Relaxed structures from a DFT study of these cases:
- an N vacancy with added F near the interface of h-BN on monolayer MoS2
- an N vacancy near the interface of h-BN on monolayer MoS2

They can include metastable forms and reference structures, such as a clean host or a free molecule. Learned potentials proposed many of the starting structures, and made any amorphous part.

A periodic cell (B126FMo26N125S52, charge +2), relaxed in r2SCAN+rVV10:
330
Lattice="11.4384 0 0 0 19.8119 0 0 0 16.3476" pbc="T T T"
S 10.988 0.569 1.518
S 7.906 1.331 1.509
S 4.825 2.092 1.506
S 1.748 2.857 1.507
S 10.109 3.618 1.505
S 7.029 4.378 1.501
S 3.947 5.142 1.5
S 0.868 5.907 1.5
S 9.231 6.668 1.499
S 6.151 7.43 1.498
S 3.068 8.195 1.499
S 11.428 8.957 1.499
S 8.352 9.719 1.5
S 5.27 10.481 1.501
S 2.188 11.243 1.504
S 10.548 12.004 1.506
S 7.468 12.766 1.506
S 4.386 13.527 1.509
S 1.307 14.29 1.518
S 9.665 15.052 1.518
S 6.582 15.811 1.514
S 3.501 16.572 1.52
S 0.426 17.335 1.532
S 8.785 18.095 1.52
S 5.702 18.857 1.513
S 2.623 19.619 1.519
Mo 9.223 0.065 3.072
Mo 6.145 0.826 3.065
Mo 3.068 1.59 3.067
Mo 11.427 2.353 3.066
Mo 8.347 3.112 3.06
Mo 5.268 3.874 3.058
Mo 2.188 4.638 3.058
Mo 10.548 5.4 3.057
Mo 7.47 6.16 3.055
Mo 4.389 6.923 3.055
Mo 1.309 7.686 3.055
Mo 9.67 8.447 3.055
Mo 6.591 9.208 3.055
Mo 3.509 9.97 3.057
Mo 0.429 10.731 3.059
Mo 8.789 11.492 3.06
Mo 5.708 12.254 3.061
Mo 2.628 13.014 3.066
Mo 10.985 13.776 3.07
Mo 7.904 14.539 3.069
Mo 4.825 15.301 3.07
Mo 1.746 16.062 3.084
Mo 10.102 16.826 3.084
Mo 7.022 17.589 3.071
Mo 3.946 18.351 3.074
Mo 0.867 19.115 3.083
S 10.982 0.584 4.627
S 7.902 1.341 4.62
S 4.828 2.101 4.617
S 1.749 2.867 4.617
S 10.106 3.627 4.615
S 7.028 4.384 4.613
S 3.948 5.147 4.612
S 0.868 5.91 4.612
S 9.23 6.669 4.611
S 6.15 7.43 4.611
S 3.068 8.192 4.611
S 11.428 8.952 4.612
S 8.351 9.713 4.612
S 5.27 10.475 4.613
S 2.189 11.233 4.616
S 10.546 11.992 4.618
S 7.467 12.757 4.617
S 4.389 13.517 4.62
S 1.308 14.274 4.628
S 9.66 15.039 4.628
S 6.583 15.808 4.623
S 3.512 16.57 4.63
S 8.776 18.102 4.629
S 5.705 18.864 4.624
S 2.633 19.63 4.628
S 0.425 17.335 4.65
B 4.638 0.377 7.919
N 5.996 0.838 7.912
N 3.551 1.317 7.924
N 1.095 1.789 7.944
B 8.714 1.797 7.942
B 6.269 2.263 7.933
N 10.077 2.263 7.939
B 3.825 2.744 7.939
N 7.631 2.728 7.94
B 1.372 3.219 7.932
N 2.733 3.674 7.948
B 10.354 3.688 7.93
N 0.279 4.146 7.926
N 9.265 4.618 7.949
B 0.554 5.565 7.941
N 10.901 6.501 7.941
B 11.175 7.914 7.939
N 1.098 8.383 7.947
N 10.084 8.856 7.937
B 1.372 9.791 7.938
B 10.355 10.264 7.923
N 0.28 10.739 7.912
N 9.265 11.211 7.927
B 3.01 11.666 7.94
N 6.813 11.679 7.949
B 0.554 12.139 7.928
N 4.365 12.149 7.939
N 1.915 12.617 7.933
B 9.531 12.612 7.937
B 7.079 13.083 7.93
N 10.899 13.096 7.948
B 4.642 13.552 7.923
N 8.444 13.562 7.944
N 5.997 14.037 7.918
N 3.548 14.509 7.937
B 6.265 15.443 7.928
B 3.848 15.906 7.947
N 5.183 16.399 7.927
B 5.448 17.814 7.928
N 6.805 18.29 7.94
N 4.359 18.762 7.931
B 7.075 19.711 7.935
N 8.444 0.366 7.958
B 2.2 0.882 7.951
B 11.168 1.359 7.962
N 5.184 3.201 7.954
B 7.904 4.151 7.965
B 5.457 4.621 8
B 3.007 5.093 7.982
N 6.817 5.087 8.009
N 4.367 5.557 8.024
N 1.916 6.029 7.972
B 9.539 6.035 7.96
B 7.089 6.502 8.027
B 4.64 6.971 8.043
N 8.45 6.973 7.998
B 2.189 7.442 7.983
N 3.55 7.91 8.026
B 8.722 8.384 7.979
B 6.272 8.852 8.028
B 3.823 9.319 8.003
N 7.632 9.326 7.996
N 5.182 9.794 8.013
N 2.733 10.264 7.959
B 7.902 10.733 7.957
B 5.454 11.2 7.966
B 2.207 14.002 7.955
B 11.164 14.478 8.003
N 1.089 14.968 8.011
B 8.687 14.957 7.977
N 10.08 15.44 8.031
N 7.628 15.926 7.963
B 1.521 16.261 8.037
N 2.739 16.88 7.998
B 7.863 17.338 7.977
N 9.252 17.827 8.034
B 3.024 18.3 7.979
B 0.587 18.978 8.042
N 1.925 19.24 7.998
B 9.51 19.255 8.011
N 10.881 19.718 8.02
N 6 7.441 8.056
B 10.157 16.803 8.067
F 0.273 17.34 8.101
N 4.632 0.368 11.227
B 8.443 0.372 11.231
N 2.181 0.839 11.214
B 5.994 0.843 11.239
B 3.544 1.315 11.234
N 11.168 1.311 11.214
B 1.091 1.787 11.229
N 8.716 1.783 11.229
N 6.266 2.254 11.237
B 10.077 2.259 11.234
N 3.814 2.726 11.236
B 7.626 2.73 11.242
N 1.363 3.197 11.231
B 5.176 3.201 11.244
B 2.725 3.672 11.241
N 10.35 3.669 11.235
B 0.273 4.143 11.24
N 7.899 4.141 11.24
N 5.448 4.612 11.242
B 9.26 4.615 11.243
N 2.996 5.084 11.24
B 6.809 5.086 11.245
N 0.545 5.555 11.239
B 4.358 5.557 11.245
B 1.907 6.028 11.243
N 9.533 6.027 11.241
N 7.082 6.499 11.242
B 10.894 6.499 11.243
N 4.63 6.971 11.242
B 8.443 6.971 11.245
N 2.179 7.442 11.241
B 5.992 7.442 11.246
B 3.541 7.913 11.245
N 11.166 7.914 11.241
B 1.09 8.384 11.244
N 8.716 8.386 11.242
N 6.264 8.858 11.242
B 10.077 8.855 11.244
N 3.813 9.329 11.241
B 7.626 9.328 11.245
N 1.362 9.801 11.239
B 5.175 9.799 11.244
B 2.724 10.27 11.243
N 10.35 10.273 11.239
B 0.273 10.741 11.241
N 7.899 10.745 11.24
N 5.448 11.217 11.238
B 9.26 11.212 11.242
N 2.997 11.688 11.235
B 6.81 11.685 11.242
N 0.546 12.159 11.229
B 4.359 12.157 11.24
B 1.908 12.627 11.234
N 9.534 12.631 11.229
N 7.083 13.104 11.233
B 10.895 13.097 11.231
N 4.632 13.576 11.229
B 8.444 13.571 11.235
N 2.181 14.047 11.213
B 5.994 14.045 11.236
B 3.544 14.516 11.227
N 11.168 14.518 11.202
B 1.092 14.985 11.21
N 8.717 14.991 11.214
N 6.267 15.463 11.225
B 10.077 15.457 11.212
N 3.816 15.934 11.211
B 7.627 15.933 11.228
N 1.364 16.406 11.165
B 5.179 16.406 11.23
B 2.731 16.878 11.209
N 10.352 16.878 11.166
B 0.275 17.349 11.194
N 7.901 17.35 11.213
N 5.45 17.822 11.222
B 9.259 17.824 11.212
N 2.999 18.293 11.199
B 6.811 18.296 11.232
N 0.547 18.765 11.165
B 4.363 18.767 11.228
B 1.913 19.24 11.21
N 9.534 19.236 11.201
N 7.083 19.708 11.226
B 10.894 19.713 11.211
B 4.629 6.972 14.439
N 5.99 7.444 14.425
N 10.075 15.463 14.436
B 1.359 16.406 14.437
B 10.347 16.877 14.421
N 0.27 17.349 14.398
N 9.258 17.82 14.434
B 0.542 18.765 14.435
N 10.892 19.707 14.445
B 4.628 0.368 14.548
N 8.441 0.367 14.505
B 2.176 0.84 14.509
N 3.538 1.311 14.54
B 11.164 1.311 14.496
N 1.087 1.782 14.511
B 8.713 1.784 14.525
B 6.262 2.256 14.543
N 10.075 2.254 14.52
B 3.812 2.728 14.532
N 7.624 2.727 14.534
B 1.361 3.199 14.53
N 5.173 3.199 14.524
N 2.723 3.671 14.52
B 10.347 3.671 14.535
N 0.271 4.142 14.538
B 7.896 4.144 14.513
B 5.446 4.615 14.482
N 9.258 4.614 14.524
B 2.996 5.087 14.493
N 6.807 5.086 14.472
B 0.544 5.558 14.53
N 4.357 5.557 14.455
N 1.906 6.029 14.502
B 9.53 6.03 14.517
B 7.079 6.502 14.457
N 10.892 6.501 14.534
N 8.441 6.973 14.483
B 2.179 7.444 14.495
N 3.54 7.915 14.453
B 11.165 7.916 14.539
N 1.089 8.387 14.53
B 8.713 8.387 14.503
B 6.262 8.858 14.454
N 10.074 8.859 14.542
B 3.812 9.329 14.476
N 7.623 9.33 14.485
B 1.361 9.801 14.539
N 5.173 9.802 14.465
N 2.723 10.273 14.516
B 7.896 10.744 14.52
B 5.445 11.215 14.507
N 9.258 11.218 14.546
B 2.994 11.688 14.528
N 6.806 11.688 14.521
B 0.543 12.161 14.54
N 4.356 12.16 14.525
N 1.905 12.633 14.529
B 9.531 12.632 14.53
B 7.079 13.103 14.53
N 10.893 13.106 14.515
B 4.628 13.575 14.532
N 8.442 13.577 14.515
B 2.177 14.047 14.502
N 5.99 14.048 14.534
N 3.538 14.52 14.512
B 11.165 14.519 14.468
N 1.088 14.992 14.452
B 8.714 14.99 14.483
B 6.263 15.462 14.523
B 3.81 15.934 14.504
N 7.625 15.934 14.49
N 5.172 16.406 14.521
N 2.721 16.878 14.461
B 7.897 17.349 14.483
B 5.445 17.821 14.529
B 2.993 18.293 14.487
N 6.807 18.292 14.518
N 4.354 18.764 14.528
N 1.903 19.236 14.464
B 9.53 19.236 14.462
B 7.08 19.708 14.532
N 5.99 0.839 14.557
B 10.347 10.273 14.555
N 0.271 10.746 14.562

A periodic cell (B126FMo26N125S52), relaxed in r2SCAN+rVV10:
330
Lattice="11.4384 0 0 0 19.8119 0 0 0 16.3476" pbc="T T T"
S 7.804 1.306 1.545
S 4.722 2.069 1.542
S 1.643 2.833 1.542
S 10.004 3.593 1.539
S 6.923 4.354 1.534
S 3.841 5.118 1.533
S 0.763 5.881 1.532
S 9.124 6.641 1.531
S 6.043 7.404 1.53
S 2.961 8.168 1.531
S 11.323 8.93 1.531
S 8.246 9.692 1.532
S 5.164 10.454 1.533
S 2.083 11.217 1.537
S 10.444 11.979 1.54
S 7.365 12.741 1.541
S 4.282 13.501 1.544
S 10.886 0.544 1.558
S 1.204 14.266 1.557
S 9.564 15.029 1.558
S 6.481 15.787 1.551
S 3.398 16.547 1.56
S 0.323 17.311 1.577
S 8.685 18.071 1.56
S 5.601 18.833 1.551
S 2.52 19.595 1.559
Mo 9.121 0.045 3.104
Mo 6.044 0.806 3.094
Mo 2.966 1.57 3.097
Mo 11.324 2.333 3.096
Mo 8.243 3.091 3.089
Mo 5.164 3.853 3.086
Mo 2.084 4.616 3.086
Mo 10.443 5.376 3.084
Mo 7.364 6.136 3.082
Mo 4.283 6.899 3.082
Mo 1.204 7.66 3.082
Mo 9.565 8.42 3.082
Mo 6.485 9.182 3.082
Mo 3.404 9.943 3.084
Mo 0.325 10.703 3.086
Mo 8.686 11.465 3.087
Mo 5.605 12.226 3.088
Mo 2.525 12.986 3.095
Mo 10.883 13.748 3.102
Mo 7.802 14.513 3.099
Mo 4.724 15.274 3.1
Mo 1.646 16.037 3.12
Mo 10 16.802 3.12
Mo 6.921 17.566 3.103
Mo 3.846 18.329 3.106
Mo 0.766 19.094 3.12
S 7.798 1.321 4.644
S 4.726 2.081 4.641
S 1.645 2.846 4.641
S 10.001 3.605 4.638
S 6.922 4.361 4.635
S 3.842 5.124 4.634
S 0.762 5.886 4.633
S 9.123 6.644 4.633
S 6.043 7.404 4.632
S 2.961 8.166 4.633
S 11.322 8.925 4.634
S 8.245 9.686 4.634
S 5.164 10.447 4.634
S 2.083 11.204 4.637
S 10.442 11.964 4.641
S 7.362 12.729 4.639
S 4.287 13.489 4.642
S 6.481 15.781 4.646
S 5.605 18.842 4.647
S 10.879 0.564 4.654
S 1.205 14.245 4.653
S 9.556 15.011 4.654
S 3.414 16.544 4.655
S 0.324 17.311 4.685
S 8.672 18.08 4.656
S 2.534 19.609 4.655
B 4.665 0.383 7.922
N 6.022 0.845 7.917
N 3.577 1.323 7.937
B 8.741 1.803 7.94
B 6.296 2.27 7.936
N 10.104 2.269 7.946
B 3.852 2.75 7.943
B 1.398 3.225 7.933
B 10.381 3.695 7.936
N 0.306 4.152 7.935
B 0.581 5.572 7.947
B 1.399 9.798 7.949
B 10.382 10.27 7.944
N 0.307 10.745 7.928
B 3.037 11.672 7.944
B 0.581 12.145 7.926
N 1.942 12.623 7.934
B 9.558 12.618 7.934
B 7.106 13.088 7.927
N 10.926 13.102 7.942
B 4.669 13.558 7.918
N 8.471 13.568 7.937
B 2.234 14.008 7.942
N 6.023 14.043 7.914
N 3.575 14.515 7.934
B 8.714 14.964 7.947
B 6.291 15.449 7.908
B 3.874 15.912 7.936
N 7.655 15.932 7.94
N 5.209 16.406 7.922
B 7.89 17.344 7.949
B 5.475 17.82 7.919
N 6.832 18.296 7.931
N 4.385 18.769 7.938
B 7.102 19.717 7.924
N 8.471 0.372 7.951
B 2.227 0.889 7.954
B 11.194 1.365 7.958
N 1.121 1.795 7.953
N 7.658 2.734 7.95
N 5.211 3.208 7.965
N 2.759 3.68 7.955
B 7.931 4.157 7.979
B 5.484 4.627 8.009
N 9.292 4.625 7.971
B 3.034 5.1 7.983
N 6.844 5.093 8.033
N 4.394 5.563 8.037
N 1.943 6.035 7.979
B 9.566 6.042 7.983
N 10.928 6.508 7.964
N 8.477 6.979 8.036
B 2.216 7.449 7.991
N 3.577 7.916 8.043
B 11.201 7.92 7.959
N 1.125 8.389 7.965
B 8.748 8.391 8.014
N 10.11 8.863 7.973
B 3.85 9.325 8.019
N 7.659 9.332 8.038
N 5.209 9.8 8.042
N 2.76 10.27 7.974
B 7.929 10.739 7.982
B 5.481 11.206 7.982
N 9.292 11.217 7.951
N 6.84 11.684 7.971
N 4.392 12.155 7.951
B 11.192 14.485 7.975
N 1.117 14.975 7.992
N 10.107 15.447 8.001
B 1.547 16.268 8.009
B 10.187 16.809 8.021
N 2.765 16.887 7.993
N 9.28 17.833 8.007
B 3.051 18.306 7.975
B 0.614 18.985 8.024
N 1.951 19.246 8.003
B 9.537 19.26 7.988
N 10.908 19.724 8.012
B 7.116 6.509 8.054
B 4.667 6.977 8.058
N 6.027 7.447 8.088
B 6.299 8.858 8.059
F 0.298 17.345 8.08
N 4.663 0.373 11.238
B 8.474 0.378 11.242
N 2.212 0.845 11.226
B 3.575 1.32 11.247
N 11.199 1.316 11.228
B 1.123 1.792 11.243
N 8.748 1.788 11.243
B 10.108 2.264 11.25
N 1.394 3.203 11.248
N 0.577 12.165 11.243
B 1.939 12.633 11.247
N 9.565 12.637 11.242
N 7.114 13.11 11.245
B 10.926 13.103 11.242
N 4.663 13.581 11.24
B 8.475 13.577 11.245
N 2.212 14.053 11.223
B 6.025 14.05 11.246
B 3.575 14.522 11.237
N 11.199 14.524 11.211
B 1.123 14.991 11.22
N 8.748 14.996 11.222
N 6.298 15.469 11.232
B 10.108 15.463 11.22
N 3.847 15.94 11.219
B 7.658 15.939 11.235
N 1.395 16.411 11.177
B 5.21 16.412 11.237
B 2.761 16.883 11.218
N 10.383 16.883 11.178
B 0.306 17.355 11.206
N 7.932 17.355 11.22
N 5.481 17.827 11.229
B 9.29 17.829 11.22
N 3.03 18.299 11.209
B 6.842 18.301 11.239
N 0.578 18.77 11.179
B 4.394 18.773 11.237
B 1.943 19.246 11.222
N 9.565 19.242 11.212
N 7.114 19.714 11.236
B 10.925 19.718 11.223
B 6.025 0.849 11.25
N 6.296 2.26 11.252
N 3.845 2.731 11.251
B 7.657 2.735 11.258
B 5.207 3.206 11.261
B 2.756 3.677 11.258
N 10.381 3.674 11.253
B 0.304 4.149 11.258
N 7.93 4.146 11.259
N 5.479 4.618 11.262
B 9.291 4.62 11.263
N 3.027 5.089 11.26
B 6.84 5.091 11.266
N 0.576 5.561 11.26
B 4.389 5.562 11.266
B 1.938 6.034 11.264
N 9.564 6.033 11.262
N 7.112 6.505 11.265
B 10.925 6.505 11.265
N 4.661 6.976 11.265
B 8.474 6.976 11.268
N 2.21 7.448 11.263
B 6.023 7.448 11.268
B 3.572 7.919 11.267
N 11.197 7.919 11.262
B 1.121 8.39 11.265
N 8.747 8.392 11.264
N 6.295 8.864 11.264
B 10.108 8.861 11.265
N 3.844 9.335 11.262
B 7.657 9.333 11.266
N 1.393 9.806 11.259
B 5.206 9.805 11.265
B 2.755 10.276 11.261
N 10.381 10.278 11.257
B 0.304 10.746 11.258
N 7.93 10.751 11.257
N 5.479 11.223 11.256
B 9.291 11.218 11.258
N 3.028 11.694 11.25
B 6.84 11.691 11.258
B 4.39 12.163 11.254
N 6.024 7.448 14.439
B 10.381 16.881 14.446
N 0.304 17.354 14.409
B 0.576 18.769 14.446
N 8.475 0.371 14.525
B 2.21 0.844 14.518
N 3.572 1.315 14.545
B 11.198 1.315 14.514
N 1.121 1.786 14.521
B 8.747 1.788 14.549
N 10.109 2.258 14.538
N 5.207 3.204 14.545
N 2.756 3.674 14.546
B 7.93 4.148 14.536
B 5.48 4.62 14.511
N 9.292 4.619 14.54
B 3.03 5.091 14.53
N 6.841 5.091 14.49
N 4.391 5.561 14.485
N 1.94 6.033 14.536
B 9.564 6.034 14.536
B 7.113 6.506 14.473
B 4.663 6.977 14.469
N 8.474 6.977 14.488
B 2.213 7.448 14.53
N 3.574 7.919 14.481
B 8.746 8.392 14.51
B 6.296 8.862 14.467
N 10.108 8.863 14.546
B 3.846 9.333 14.503
N 7.657 9.335 14.484
N 5.207 9.806 14.477
N 2.756 10.277 14.538
B 7.929 10.748 14.529
B 5.479 11.219 14.524
N 6.84 11.693 14.53
N 4.39 12.164 14.541
N 1.939 12.637 14.547
N 10.926 13.11 14.534
N 8.475 13.581 14.537
B 2.211 14.052 14.522
N 3.572 14.524 14.524
B 11.198 14.523 14.493
N 1.122 14.996 14.466
B 8.748 14.995 14.515
B 6.296 15.466 14.549
N 10.109 15.467 14.461
B 3.844 15.939 14.517
N 7.659 15.938 14.517
B 1.393 16.41 14.45
N 5.206 16.41 14.533
N 2.755 16.883 14.462
B 7.931 17.353 14.512
B 5.478 17.825 14.544
N 9.292 17.825 14.457
B 3.027 18.297 14.49
N 6.841 18.296 14.536
N 4.388 18.769 14.528
N 1.937 19.24 14.461
B 9.564 19.24 14.485
N 10.925 19.712 14.456
B 4.661 0.372 14.558
N 6.023 0.843 14.57
B 6.296 2.26 14.566
B 3.845 2.732 14.555
N 7.658 2.731 14.553
B 1.394 3.203 14.556
B 10.381 3.675 14.56
N 0.305 4.146 14.562
B 0.578 5.562 14.563
N 10.926 6.505 14.553
B 11.198 7.92 14.56
N 1.123 8.391 14.554
B 1.395 9.806 14.565
B 10.381 10.278 14.568
N 0.305 10.75 14.577
N 9.291 11.222 14.553
B 3.028 11.692 14.552
B 0.577 12.165 14.563
B 9.564 12.636 14.552
B 7.113 13.107 14.554
B 4.661 13.579 14.553
N 6.024 14.052 14.553
B 7.113 19.712 14.554

A periodic cell (B126FMo26N125S52, charge +1, net moment 1 μB), relaxed in r2SCAN+rVV10:
330
Lattice="11.4384 0 0 0 19.8119 0 0 0 16.3476" pbc="T T T"
S 1.157 0.004 1.527
S 9.521 0.77 1.523
S 6.438 1.536 1.519
S 3.357 2.296 1.518
S 0.279 3.058 1.519
S 8.638 3.822 1.521
S 5.559 4.583 1.522
S 2.479 5.344 1.522
S 10.835 6.108 1.524
S 7.756 6.87 1.526
S 4.68 7.63 1.526
S 1.599 8.394 1.528
S 9.955 9.157 1.529
S 6.877 9.916 1.529
S 3.799 10.678 1.531
S 0.718 11.442 1.534
S 9.076 12.2 1.532
S 5.996 12.959 1.53
S 2.915 13.723 1.533
S 11.276 14.486 1.537
S 8.196 15.242 1.53
S 5.112 16.006 1.527
S 2.032 16.77 1.532
S 10.4 17.531 1.531
S 7.317 18.294 1.523
S 4.232 19.058 1.523
Mo 7.757 0.264 3.076
Mo 4.676 1.028 3.074
Mo 1.598 1.789 3.073
Mo 9.959 2.551 3.076
Mo 6.878 3.312 3.076
Mo 3.798 4.073 3.076
Mo 0.718 4.835 3.077
Mo 9.077 5.598 3.079
Mo 5.998 6.359 3.08
Mo 2.919 7.12 3.082
Mo 11.276 7.884 3.083
Mo 8.196 8.646 3.084
Mo 5.119 9.407 3.085
Mo 2.039 10.169 3.087
Mo 10.396 10.931 3.088
Mo 7.316 11.691 3.087
Mo 4.238 12.453 3.088
Mo 1.157 13.216 3.091
Mo 9.514 13.976 3.09
Mo 6.435 14.737 3.085
Mo 3.354 15.502 3.084
Mo 0.277 16.265 3.093
Mo 8.636 17.024 3.081
Mo 5.555 17.788 3.078
Mo 2.476 18.547 3.086
Mo 10.835 19.311 3.086
S 1.158 0.005 4.633
S 9.514 0.778 4.633
S 6.436 1.537 4.63
S 3.357 2.297 4.63
S 0.279 3.057 4.631
S 8.637 3.82 4.632
S 5.558 4.579 4.633
S 2.479 5.339 4.634
S 10.835 6.103 4.636
S 7.756 6.865 4.637
S 4.68 7.626 4.638
S 1.599 8.388 4.64
S 9.954 9.152 4.641
S 6.877 9.913 4.641
S 3.801 10.675 4.642
S 0.718 11.438 4.644
S 9.074 12.198 4.644
S 5.997 12.96 4.641
S 2.918 13.725 4.644
S 11.274 14.484 4.648
S 8.193 15.247 4.641
S 5.114 16.011 4.637
S 2.034 16.774 4.65
S 10.395 17.536 4.646
S 7.315 18.299 4.633
S 4.241 19.064 4.631
B 1.045 18.935 7.236
N 2.38 19.207 7.65
N 11.348 19.677 7.666
B 2.654 0.813 7.83
B 0.187 1.286 7.832
N 1.553 1.74 7.841
N 10.535 2.204 7.942
B 1.825 3.155 7.936
B 5.898 11.148 7.946
N 7.258 11.623 7.931
B 3.441 18.259 7.876
B 10.01 19.193 7.894
B 5.092 0.312 7.99
N 8.914 0.299 7.992
N 6.456 0.773 8.027
N 4.009 1.259 7.953
B 9.176 1.727 7.964
B 6.726 2.194 7.994
B 4.279 2.678 7.97
N 8.087 2.662 7.978
N 5.64 3.138 7.981
N 3.187 3.616 7.969
B 10.81 3.622 7.973
N 0.733 4.088 7.982
B 8.359 4.082 7.973
B 5.909 4.556 7.975
N 9.719 4.556 7.987
B 3.457 5.031 8.004
N 7.27 5.024 7.966
B 1.005 5.503 8.031
N 4.819 5.497 7.994
N 2.366 5.97 8.045
B 9.992 5.971 8.011
B 7.54 6.44 7.972
B 5.088 6.911 7.999
N 8.901 6.911 7.993
N 6.449 7.381 7.972
N 3.998 7.852 8.034
B 9.171 8.323 7.998
B 6.719 8.794 7.962
N 10.533 8.794 8.039
B 4.269 9.262 8.009
N 8.08 9.266 7.961
N 5.628 9.737 7.964
N 3.178 10.205 8.023
B 10.802 10.203 8.019
N 0.726 10.675 8.034
B 8.348 10.676 7.952
N 9.711 11.148 7.975
B 3.453 11.611 7.981
B 0.998 12.078 8
N 4.809 12.097 7.953
N 2.359 12.555 7.976
B 9.975 12.553 7.975
B 7.522 13.031 7.952
N 11.342 13.026 7.996
B 5.082 13.508 7.965
N 8.886 13.502 7.964
B 2.645 13.95 7.975
N 6.44 13.987 7.973
B 0.17 14.416 8.034
N 3.987 14.459 7.98
N 1.536 14.898 8.026
B 9.136 14.903 8.009
B 6.706 15.399 8.018
B 4.264 15.869 8.002
N 8.076 15.873 8.042
N 5.616 16.347 8.031
N 3.144 16.831 8.007
B 5.896 17.762 8.047
N 9.746 17.76 8.05
N 4.802 18.703 7.998
B 7.545 19.647 8.043
N 11.352 6.441 8.051
B 2.637 7.382 8.059
B 0.185 7.853 8.064
N 1.546 8.323 8.082
B 1.818 9.732 8.051
N 10.517 15.369 8.057
B 1.888 16.236 8.109
B 10.69 16.742 8.143
B 8.346 17.285 8.057
N 7.267 18.228 8.069
F 0.691 17.097 8.48
N 5.085 0.302 11.243
N 2.634 0.774 11.233
N 0.183 1.245 11.234
B 3.996 1.248 11.243
B 1.545 1.719 11.239
N 9.17 1.718 11.245
B 10.532 2.191 11.245
N 4.268 2.66 11.247
N 1.817 3.132 11.242
N 10.804 3.604 11.248
N 3.451 18.228 11.248
N 9.988 19.171 11.249
N 7.537 19.643 11.248
B 8.898 0.305 11.251
B 6.447 0.776 11.251
N 6.719 2.189 11.251
B 8.081 2.663 11.254
B 5.63 3.134 11.255
B 3.179 3.605 11.251
B 0.727 4.077 11.252
N 8.353 4.076 11.257
N 5.902 4.547 11.259
B 9.714 4.548 11.258
N 3.451 5.019 11.257
B 7.263 5.02 11.262
N 1 5.49 11.258
B 4.812 5.491 11.262
B 2.361 5.962 11.262
N 9.987 5.962 11.262
N 7.536 6.434 11.264
B 11.348 6.434 11.264
N 5.085 6.906 11.264
B 8.897 6.906 11.266
N 2.634 7.377 11.264
B 6.446 7.377 11.266
N 0.182 7.849 11.265
B 3.995 7.849 11.266
B 1.544 8.32 11.268
N 9.17 8.321 11.266
N 6.719 8.793 11.265
B 10.531 8.791 11.269
N 4.268 9.265 11.265
B 8.08 9.263 11.268
N 1.817 9.736 11.268
B 5.629 9.735 11.268
B 3.179 10.206 11.27
N 10.804 10.208 11.269
B 0.727 10.677 11.274
N 8.353 10.68 11.268
B 9.715 11.149 11.273
N 5.902 11.152 11.266
N 3.451 11.624 11.269
B 7.264 11.621 11.27
N 1 12.095 11.274
B 4.813 12.093 11.271
B 2.362 12.564 11.278
N 9.988 12.567 11.274
N 7.537 13.039 11.268
B 11.349 13.035 11.283
N 5.086 13.511 11.267
B 8.898 13.508 11.278
N 2.635 13.982 11.275
B 6.448 13.981 11.271
N 0.184 14.454 11.28
B 3.998 14.453 11.275
B 1.546 14.923 11.288
N 9.171 14.925 11.274
N 6.72 15.397 11.263
B 10.531 15.395 11.288
N 4.269 15.869 11.262
B 8.081 15.869 11.273
N 1.818 16.341 11.267
B 5.632 16.341 11.264
B 3.182 16.814 11.27
N 10.805 16.812 11.266
B 0.729 17.287 11.287
N 8.354 17.284 11.26
N 5.903 17.756 11.25
B 9.713 17.759 11.27
B 7.264 18.23 11.258
N 1 18.699 11.259
B 4.814 18.701 11.251
B 2.363 19.173 11.252
B 11.349 19.645 11.252
N 1.544 8.321 14.448
N 7.263 18.226 14.439
B 5.084 0.301 14.501
N 8.896 0.301 14.491
N 6.446 0.772 14.485
N 3.995 1.244 14.54
B 9.169 1.716 14.529
B 6.718 2.188 14.525
B 4.267 2.66 14.547
N 8.079 2.659 14.537
N 5.629 3.131 14.546
N 3.178 3.604 14.546
B 10.804 3.604 14.545
N 0.727 4.076 14.532
N 9.715 4.547 14.54
B 3.45 5.02 14.519
B 1 5.492 14.493
N 4.811 5.491 14.533
N 2.361 5.963 14.479
B 9.988 5.963 14.518
N 11.349 6.434 14.477
B 5.083 6.906 14.528
N 8.898 6.905 14.534
B 2.633 7.378 14.468
B 0.183 7.849 14.468
N 3.994 7.849 14.493
B 9.171 8.32 14.533
N 10.532 8.792 14.494
B 4.266 9.264 14.519
B 1.816 9.735 14.482
N 3.177 10.207 14.506
B 10.804 10.206 14.518
N 0.727 10.678 14.503
B 3.449 11.621 14.546
B 0.999 12.092 14.543
N 6.446 13.982 14.547
B 9.168 14.925 14.533
B 6.718 15.397 14.502
N 10.53 15.397 14.542
B 4.268 15.868 14.523
N 8.08 15.869 14.485
N 5.63 16.34 14.478
N 3.179 16.811 14.532
B 10.802 16.812 14.531
N 0.726 17.283 14.55
B 8.351 17.284 14.468
B 5.902 17.755 14.462
N 9.713 17.755 14.488
B 3.451 18.227 14.524
N 4.812 18.697 14.481
B 9.985 19.17 14.509
B 7.535 19.641 14.468
N 11.347 19.642 14.548
B 2.634 0.773 14.56
B 0.181 1.246 14.563
N 1.544 1.717 14.575
N 10.53 2.188 14.554
B 1.816 3.133 14.554
B 8.353 4.075 14.552
B 5.901 4.548 14.552
N 7.263 5.019 14.56
B 7.536 6.434 14.555
N 6.446 7.377 14.554
B 6.718 8.792 14.565
N 8.081 9.263 14.568
N 5.628 9.736 14.563
B 8.353 10.678 14.578
N 9.715 11.15 14.56
B 5.901 11.15 14.58
N 7.263 11.623 14.594
N 4.811 12.094 14.572
N 2.36 12.565 14.553
B 9.986 12.565 14.567
B 7.535 13.038 14.572
N 11.348 13.037 14.563
B 5.085 13.509 14.561
N 8.897 13.51 14.563
B 2.633 13.98 14.566
B 0.181 14.453 14.566
N 3.995 14.453 14.552
N 1.544 14.925 14.57
B 1.816 16.34 14.559
B 0.999 18.699 14.555
N 2.361 19.169 14.553
